First-principles data

Al2AsP (R3m) (2:2 superlattice) was studied in PBEsol, where its ΘD (elastic) equals 442.7 K.

TaCuO3 (R-3c) was studied in MACE-MPA-0 (machine-learned potential), where its elastic tensor component C44 equals 81.09 GPa, its frequency of the highest optical mode at Γ in the computed cell equals 809.1 cm-1, its Poisson's ratio (Voigt–Reuss–Hill average) equals 0.343, its longitudinal wave speed cL in a polycrystal equals 5.943 km/s, its polycrystalline transverse sound velocity equals 2.903 km/s and its ΘD (elastic) equals 431.6 K.